DFT results

Na₂SrCdAs₂ in Pmc2₁ by r2SCAN+rVV10 => V/N 25 Å³/atom